Calculated properties

DFT-HSE06 run on alpha-quartz SiO2, S–Sn complex (SO–SnSi), most stable geometry for each charge state (remark: the supercell may bias an open shell's anisotropy; not checked against measurements) finished: E_f(strained) − E_f(unstrained) for q = -1 at EF = E_VBM, hydrostatic ΔV/V0 = -1.5% = 156 meV, E_f(strained) − E_f(unstrained) for q = -1 at EF = E_VBM, hydrostatic ΔV/V0 = +1.5% = -149 meV, formation energy at -2% (001) biaxial strain relative to the unstrained crystal, charge state -1, Fermi level at the valence band maximum = 375 meV, change in defect formation energy at -1% strain under uniaxial stress along [100] for charge state -1, most favorable orientation, Fermi level at the VBM = 45 meV, change in defect formation energy at +1% strain under uniaxial stress along [100] for charge state -1, most favorable orientation, Fermi level at the VBM = -128 meV
r²SCAN+rVV10 run on clean (001) face of TiSi2 in the C54 structure, surface Si atom (bonded to 4 Ti, and to Si of the adsorbate; 0.1 Å above the adsorbate-free surface's top heavy atom) beside reacted SiMe3(OMe) (split into C3H9Si (on Si and Ti) and CH3O (on Ti)), adsorbate coverage of 0.64 per nm² (remark: the thin slab distorts; the surface is metastable, as it has a lower form; other products may be lower) finished: minimum Si–Ti bond length = 2.60 angstrom, d_max(Si–Ti) = 2.80 angstrom, Si–Si_ads bond length = 2.44 angstrom
r²SCAN on HSE06 geometries run on diamond cubic Si in Fd-3m, No. 227, Bi–vacancy pair (E center) (BiSi–VSi), charge 0, spin 1/2, about Cs symmetry, nucleus: Si with 4 Si at 2.36 Å, 6.66 Å from the atom with the most spin (remark: the ground state is unsure; may be spin-contaminated) finished: Voronoi spin population of the atom = -0.031 electrons
ωB97M-V/SMD//B3LYP-D4 run on the aqueous cleavage of the Al-N bond of Al(NH2)2(NH3)-NHAl(NH2)2(NH3) (a cluster model of AlN) by OH⁻, 3 further explicit waters, etchant at 1 mol/L, hydrolysis (remark: this method missed its lab check; the change with temperature is unreliable; a structure keeps a stray imaginary mode; the metal has fewer neighbors than in many solids, so may react far more easily than its film; the metal may hold too few waters; ωB97M-V's barriers on metals are below measured ones; forms with a further bridge, which can be much lower, were left out) finished: Gibbs free energy barrier at 80 °C (largest rise from the reactants or any preceding minimum) = 36.8 kJ/mol, lg(k/s⁻¹) per bond from Eyring theory at 80 °C and c(etchant) = 1 mol/L = 7.4
r²SCAN with semicore states run on amorphous InGaZnO_x (In/Ga/Zn molar ratio 4/1/1), O atom (bonded to 3 In at 2.06 to 2.11 Å), pristine, quenched model 5 (remark: such values missed their lab check; a learned potential made the glass) finished: nuclear quadrupole coupling constant C_Q of ¹⁷O = 5.40 MHz
DFT-r2SCAN run on TiN in Fm-3m, in shear on (111) along [1-10], other stresses relaxed finished: normal strain εn across the shear plane at γ = 1.4% = 0.0 %, normal strain εn across the shear plane at γ = 3.5% = 0.1 %, normal strain εn across the shear plane at γ = 7% = 0.5 %, normal strain εn across the shear plane at γ = 10.5% = 1.1 %, normal strain εn across the shear plane at γ = 14% = 1.9 %, normal strain εn across the shear plane at γ = 17.5% = 2.9 %
HSE06 ΔSCF run on HfO2 with an interfacial layer of SiO2 on Si0.75Ge0.25(001) strained to match silicon, Hf atom (bonded to 6 O at 1.92 to 2.32 Å; 0.2 Å into the amorphous SiO2 from the SiO2/HfO2 interface nearest the channel's upper face) in a stack (remark: atoms' shifts narrowly missed their lab check; one small model of the interface; the alloy is an ordered stand-in; a final state kept from drawing electrons into an empty level; the frozen core made Hf's shifts 21% too large in test molecules; includes this model's interface dipole) finished: core-level shift (CLS) of Hf 4f from its mean binding energy at interior sites of the amorphous HfO2 = 0.06 eV
DFT-HSE06 run on wurtzite GaN in P63mc, Mn on Ga's site next to interstitial N, charge +1, spin 2, about Cs symmetry, nucleus: Ga with 4 N at 1.94 to 1.97 Å, 3.16 Å from the atom with the most spin, mean of 2 alike (remark: a state with opposed spins is lower; not HSE06's ground state; the isotropic part lacks core polarization) finished: isotropic hf interaction constant a of ⁶⁹Ga = 12.2 MHz, anisotropic part (A∥ − a_iso)/2 of the ⁶⁹Ga hyperfine interaction = 0.65 MHz
r²SCAN+rVV10 run on perovskite superlattice with BaTiO3 and CaTiO3 layered parallel to the (111) plane, P1 phase, 3/1 stacking of cation planes, no applied stress (remark: not checked against measurements) finished: maximum displacement d_max of O from its ideal site = 0.12 angstrom
HSE06-D3(BJ)//r²SCAN+rVV10 run on hydroxylated α-Al2O3(0001), with 15.3 bridging OH per nm², reaction O-AlH2(NMe3)* + H2O → O-AlH(OH)(NMe3)* + H2 (co-reactant's ligand exchange; following O-H* + AlH3(NMe3) → O-AlH2(NMe3)* + H2; the grafted Al is bonded to one O and one OH of the surface), 1.37 nm² cell finished: theoretical band gap of the thin slab before the reaction step (surface states included) = 5.66 eV, highest occupied orbital energy E_HOMO of the unreacted slab (vacuum level at zero) = -6.30 eV, E_LUMO of the slab vs. vacuum (before the step) = -0.64 eV, theoretical band gap of the thin slab at the transition state (surface states included) = 5.21 eV, theoretical thin-slab band gap including surface states after the reaction and removal of any gaseous product = 5.04 eV, energy of the slab's highest occupied state with respect to vacuum after reaction and desorption of any gaseous byproduct = -5.72 eV
binary-encounter-Bethe (BEB) theory on G0W0 levels//ωB97X-D3(BJ) run on gaseous InCl2(NiPr2), name: dichloro(diisopropylamido)indium (remark: not checked against measurements) finished: total electron-impact ionization cross section Q_ion(10 eV) = 0.224 Å², total electron-impact ionization cross section Q_ion(12 eV) = 0.838 Å², total electron-impact ionization cross section Q_ion(15 eV) = 4.11 Å², total electron-impact ionization cross section Q_ion(20 eV) = 11.0 Å², total electron-impact ionization cross section Q_ion(30 eV) = 20.8 Å², total electron-impact ionization cross section Q_ion(50 eV) = 28.8 Å²
rev-vdW-DF2 run on BH3 on B/Ir(111) at an B precoverage of 21.3 atoms/nm², in-plane cell area 1.03 nm² (remark: this method missed its lab check on clean surfaces; the surface itself rearranges; the layer rearranges into a higher form than its reference, and a lower one may exist; the search may have missed a lower arrangement of the layer) finished: adsorption energy penalty vs. the clean surface (positive = weaker binding) = 0.44 eV
PW6B95-D3(BJ)//ωB97X-D3(BJ) run on gas-phase reaction Al(CH3)2Cl + HBr → Al(CH3)BrCl + CH4 finished: molar reaction enthalpy ΔrH at T = 298 K = -158.6 kJ/mol
LAK on r²SCAN geometries run on a-InGaZnO4 (cooling rate 3 K/ps), O atom (bonded to 2 Ga and 1 Zn; to 1 In, 2 Ga and 1 Zn without the defect; 2.53 Å from the defect) at an O vacancy (charge +2; the missing O was bonded to 1 Ga and 2 Zn; nearest metals Zn at 2.1 Å, Ga at 2.1 Å, Zn at 2.9 Å, In at 2.9 Å and Ga at 3.1 Å) (remark: such values missed their lab check; a learned potential made the glass; includes a lasting rearrangement of the glass) finished: nuclear quadrupole coupling constant C_Q of ¹⁷O = 6.31 MHz
DFT-HSE06 run on rutile SnO2 in P42/mnm, Ir on Sn's site, charge +1, spin 1, about D2h symmetry, nucleus: Sn with 6 O at 2.06 to 2.12 Å, 3.73 Å from the atom with the most spin, mean of 4 alike (remark: the isotropic part lacks core polarization) finished: principal ¹¹⁹Sn hyperfine coupling constant of smallest magnitude = 13.6 MHz, intermediate-magnitude principal component of the tin-119 hyperfine interaction = 13.8 MHz, largest-magnitude ¹¹⁹Sn A-tensor principal component = 14.9 MHz
r²SCAN+rVV10//rev-vdW-DF2 run on MoSi2(110) surface step SiHF2(a) → SiF2(a) + H(a) (tetragonal phase, Mo/Si-terminated) (remark: the same calculation in rev-vdW-DF2 missed its lab check; the saddle has no imaginary mode on a rigid slab; the saddle is mainly another motion than the bond's breaking) finished: intrinsic activation energy of the surface step, from the adsorbed reactant = 0.26 eV
BEEF-vdW on rev-vdW-DF2 geometries run on bare tetragonal W2N(001), of the β-Mo2N type, ordered monolayer of the amine C4H11N (R-NH2 → RNH2*, R = butyl), coverage 3.64 molecules nm⁻², 2 per surface cell (remark: not checked against measurements) finished: bare-substrate work function = 4.18 eV
r²SCAN ΔSCF on r²SCAN+rVV10 geometries run on bare Si0.5Ge0.5(100), with buckled dimers (p(2×2)), F atom (bonded to Si of the surface; one of 2 alike) of reacted SF6 (split into F3S (on Ge), F (on Ge) and 2 × F (on Si)), coverage 0.82 per nm² (remark: not checked against measurements; one random arrangement of the alloy; other products may be lower) finished: ΔBE(F 1s) vs. F bonded to S in SF6(g) = -4.56 eV, ΔBE_initial(F 1s) vs. F bonded to S in SF6(g) = -1.99 eV, F 1s BE shift due to final-state effects, referenced to F bound to S in SF6 vapor = -2.57 eV
LAK on r²SCAN geometries run on cubic BN (F-43m) with Sn on 3.12% of the B sites (2.7×10²¹ cm⁻³), periodic array of neutral dopants, at the undoped r2SCAN lattice, no spin-orbit coupling (remark: not checked against measurements) finished: shift of the valence band maximum on doping, referenced to the host atomic cores = 0.003 eV, Bloch character retained by the valence band edge = 91 %, Sn contribution to the valence band maximum = 2.9 %, host-core-aligned shift of the conduction band minimum (CBM) with doping = -0.246 eV, band-unfolding weight of the CBM state = 96 %, Sn share of the CB edge = 13 %
LAK on r²SCAN geometries run on amorphous In-Ga mixed oxide with a molar In-to-Ga ratio of 3:1, O atom (bonded to 1 In and 2 Ga; 3.60 Å from the defect) at an O vacancy (charge +2; the missing O was bonded to 2 In and 2 Ga; nearest metals Ga at 2.0 Å, Ga at 2.1 Å, In at 2.6 Å, In at 2.7 Å and In at 3.6 Å) (remark: such values missed their lab check; a learned potential made the glass) finished: nuclear quadrupole coupling constant C_Q of ¹⁷O = 2.71 MHz
ωB97M-V/C-PCM//B3LYP-D4 run on the aqueous cleavage of the Si-O bond of SiF3-OHf(OH)3 (a cluster model of a silicate of Hf) by water, 3 further explicit waters, in pure water, associative path (remark: this method missed its lab check; in ωB97M-V/SMD it lies below a neighboring minimum, so is no barrier from that side; includes the metal's uptake of water; the metal may hold too few waters; forms with a further bridge, which can be much lower, were left out) finished: G(TS4) − G(separated reactants) for H transfer at 25 °C = -47.3 kJ/mol
r²SCAN+rVV10 run on clean In0.5Ga0.5As(110) surface after uptake of 8.2 Cl atoms/nm², removal of one surface atom as AsCl3(g), surface area of 1.46 nm² per cell (remark: not checked against measurements; a rebuilt layer, which a real surface needn't reach; an upper bound; the alloy is an ordered stand-in) finished: removal energy at the easiest site found, with any ligands taken from the surface = 3.31 eV
ωB97M-V/SMD//B3LYP-D4 run on the aqueous cleavage of the Si-C bond of Si(OH)F2-CH3 (a cluster model of a low-k organosilicate) by F⁻ with NH4⁺, 3 further explicit waters, etchant at 1 mol/L, its parts already together, associative path (remark: this method missed its lab check) finished: reactant-complex free energy at 25 °C, referenced to the free reactants = 15.8 kJ/mol, Gibbs energy of activation Δ‡G for TS1 measured from the isolated reactants (formation of the Si-F bond, 25 °C) = 29.6 kJ/mol, free-energy difference at 25 °C (first intermediate, an adduct, minus separated reactants) = 9.8 kJ/mol, G(TS2) − G(separated reactants) at 25 °C (TS2: Si–O formation + 2 H transfers) = 122.5 kJ/mol, G(INT2, adduct) − G(separated reactants) at 25 °C = 111.4 kJ/mol, G_rel of the 3rd TS (2 H transfers, T = 25 °C, separated reactants as reference) = 121.5 kJ/mol
rev-vdW-DF2//r²SCAN+rVV10 run on GaEt3 adsorbed on bare GaAs(110), coverage 0.74 per nm², reacted: split into GaC4H10 (on As) and C2H5 (on Ga), 1 Ga-C bond opened (remark: the same calculation in r2SCAN+rVV10 missed its lab check; other products may be lower) finished: E_ads for reactive adsorption from the gas phase (negative if exothermic) = -1.45 eV
r²SCAN on r²SCAN+rVV10 geometries run on beta-Si3N4 (0001) (clean surface), F atom (bonded to Si of the surface; F-surface Si 1.59 Å; one of 3 alike) of reacted SF6 (split into F2S (on N) and 4 × F (on Si)), adsorbate coverage of 0.67 per nm² (remark: the surface is metastable, as it has a lower form; other products may be lower) finished: Bader charge on F in the ground state = -0.86 e, Bader charge of F with the core hole (hole charge included) = -0.05 e, gain in QTAIM electron population of the adsorbate due to the core hole (exaggerates the charge transfer) = 0.16, range (max − min) of F 1s shifts over like atoms in the initial-state approximation = 0.32 eV
DFT-r2SCAN run on HfC (111) in Fm-3m, No. 225, step-cut slab, t = 16.1 Å, 2D cell parameters 6.56 Å, 6.56 Å and 60°, on one side, C at 2.35 Å inward of the atom nearest the vacuum (remark: r2SCAN probably overstates the clean faces' magnetism; may depend on the slab's thickness) finished: net Bader charge = -2.04 e, minimum C-Hf distance = 2.187 angstrom, magnetic moment on the atom = 0.01 μB
ωB97M-V//ωB97X-D3(BJ) run on the gas-phase dissociation Cu(nacnac)(SMe2)⁺ → Cu(SMe2) + nacnac⁺ (rearranged), nacnac: N,N'-dimethyl-2,4-pentanediiminato (remark: not checked against measurements) finished: fragmentation energy at 0 K = 2.28 eV
RPBE//rev-vdW-DF2 run on SiCl4 adsorbed on Co-precovered (5.4 nm⁻²) Si-terminated CoSi2(111), in-plane cell area 1.12 nm² (remark: the same calculation in rev-vdW-DF2 missed its lab check on clean surfaces; it binds differently on the clean surface) finished: adsorption energy penalty vs. the clean surface (positive = weaker binding) = -0.07 eV
HSE06 + transition-state theory with r²SCAN prefactors run on interstitial H in amorphous Sn-Zn-O with an Sn/Zn atomic ratio of 1/1, avg. over sites (remark: a learned potential made the glass; not checked against measurements; in r2SCAN it would probably ionise first at some sites) finished: log10(rate/s⁻¹) at T = 100 °C, metal-bound H hopping to another metal by the lowest-barrier path, charge -1 = 0.4, log10(rate/s⁻¹) at T = 250 °C, metal-bound H hopping to another metal by the lowest-barrier path, charge -1 = 4.0, log10(rate/s⁻¹) at T = 400 °C, metal-bound H hopping to another metal by the lowest-barrier path, charge -1 = 6.0
rev-vdW-DF2 run on (CH3)2NNH2* → CH3N(CH2)NH2* + H* step on the (0001) facet of Ru precovered with 1.3 hfac per nm², 1.59 nm² cell, hfac: hexafluoroacetylacetonate (remark: this method missed its lab check on clean surfaces' barriers; the clean surface's cell may differ in width) finished: transition-state energy relative to that on the clean surface, both referenced to the gas phase = -0.67 eV
ωB97M-V/SMD//B3LYP-D4 run on H3PO4-mediated Mo–O bond scission in the MoO3 model cluster MoO2(OH)-OMoO2OH in water, no added explicit waters, c(etchant) = 1 mol dm⁻³, path starting with coordination of the new group to the metal (remark: this method missed its lab check; includes the metal's uptake of water; the metal may hold too few waters; forms with a further bridge, which can be much lower, were left out) finished: reactant-complex free energy at 25 °C, referenced to the free reactants = 3.7 kJ/mol, Gibbs energy of activation Δ‡G for TS1 measured from the isolated reactants (formation of the Mo-O bond, 25 °C) = 9.2 kJ/mol, ΔG(INT1) at 25 °C relative to separated reactants (scissile bond intact, incoming non-water ligand coordinated to the metal) = -7.0 kJ/mol, ΔG‡(TS2, H transfer) measured from the separated reactants at 25 °C = 26.5 kJ/mol, ΔG(IM2) relative to isolated reactants (bond unbroken, new metal-bound group other than H₂O, T = 25 °C) = 20.9 kJ/mol, G_rel of the 3rd TS (Mo-O bond-breaking step, T = 25 °C, zero at isolated reactants) = 28.8 kJ/mol
ωB97X-D3(BJ) run on gas-phase ligand-exchange TS for Co(CH2CHCH2)(CO)3 + AlI3 → CoI(CO)3 + Al(CH2CHCH2)I2, singlet pathway, elementary step 1 of 2 finished: imaginary frequency ν‡ (absolute value) = 18 cm^-1, r(Co–Al) for the extra bond linking the two reactants = 3.04 angstrom, order of the additional cobalt-aluminum bond between the two reacting species from Mayer analysis = 0.14, total Hirshfeld charge of the reactant 1 fragment = 0.35 e